Task: estimate the r2SCAN result for the Hf<sub>Ti</sub> defect in Ti<sub>2</sub>Cr<sub>2</sub>AlC<sub>3</sub> MAX phase (doped with 25% hafnium).
Answer: electronic density of states near the Fermi level (within about 0.4 eV) 0.380 states/eV per atom, spin polarization near E<sub>F</sub> 33.98 %, cell spin magnetic moment 7.537 μB and largest atomic spin magnetic moment 2.083 μB

Task: estimate the PBEsol result for K3Na3As2PH3 (R3).
Answer: E<sub>form</sub> -0.32 eV atom⁻¹

Q: What does HISS give for a (0 1 0) slab of InAlBSb<sub>3</sub> (#44) (6.2-Å-thick slab) (remark: doubtful: this k-mesh is coarse for a metal)?
A: The work function φ is 4.74 eV.

Task: estimate the PBEsol result for Fe<sub>4</sub>Co<sub>3</sub>PtNi<sub>2</sub> (#99).
Answer: total magnetic moment per atom 1.78 Bohr magnetons per atom

Task: estimate the HSE06 result for the V<sub>Hg</sub><sup>×</sup> defect (site 4 of 4) in Mg<sub>2</sub>CdHg<sub>4</sub>Te<sub>7</sub> (#160) (42-atom cell, μ<sub>i</sub> = μ<sub>i</sub>(pure element)) (remark: doubtful: it includes the strain energy of another functional's geometry).
Answer: formation energy 2.75 eV

Task: estimate the r2SCAN result for a (1 0 0) slab of RbAuS<sub>2</sub> (#63) (14.2-Å-thick slab).
Answer: surface energy γ 0.19 J m⁻²

Q: What does PBEsol give for a neutral Sn-on-Hg antisite in EuHgSnS4 (Ama2) (28-atom cell)?
A: The electronic density of states near the Fermi level (within about 0.4 eV) is 1.327 states/eV per atom, the spin polarization near E<sub>F</sub> is 90.26 %, the cell spin magnetic moment is 27.58 μB and the largest atomic spin magnetic moment is 6.740 μB.

Q: What does r2SCAN give for the V<sub>S</sub><sup>×</sup> defect (site 1 of 2) in ordered CdS<sub>0.5</sub>Se<sub>0.5</sub> (#24) (32-atom cell, μ<sub>i</sub> = μ<sub>i</sub>(pure element))?
A: The formation energy is 3.11 eV.